## Ga6AlAsSb6 (space group R3m), +2% biaxial strain in the (0001) plane
DFT (PBEsol) results
density of states within about 0.4 eV of the Fermi energy: 0.070 states/eV per atom
ΔE vs. the undeformed cell: 7.583 meV atom⁻¹
average of the two in-plane principal stresses (tension taken as positive): 2.194 GPa